Simulation summary

DFT (r2SCAN) run on melt-quenched amorphous InGaZnO4 (quench rate 3 K/ps), O atom (bonded to 1 In, 1 Ga and 2 Zn; 2.82 Å from the defect) at an O vacancy (charge 0; the missing O was bonded to 2 Ga and 1 Zn; nearest metals Ga at 1.4 Å, Zn at 1.4 Å, Ga at 2.1 Å, Zn at 3.5 Å and Zn at 3.6 Å) (remark: not checked against measurements; a learned potential made the glass; with the core hole its sign may differ) finished: O 1s binding energy shift in the initial-state approximation, relative to the O mean in the pristine film = -0.01 eV, initial-state contribution to the O 1s binding energy shift, referenced to the same atom with no defect present = -0.42 eV
r2SCAN on HSE06 geometries run on alpha-quartz SiO2, Ag interstitial (Ag(i)), charge 0, spin 1/2, about C2 symmetry, nucleus: O with 2 Si at 1.61 Å, 3.38 Å from the atom with the most spin, mean of 2 alike (remark: this charge is never the stable one) finished: quadrupolar coupling constant χ of oxygen-17 = -5.19 MHz, spin density integrated over the atom's Voronoi cell = 0.013 electrons